Calculated properties

Crystal  Space group  Theory  Lowest optical phonon at the zone centre (negative if imaginary) [cm⁻¹]
Hf₃Zn₂In intermetallic  P4/mmm, #123  GGA-PBEsol  63.22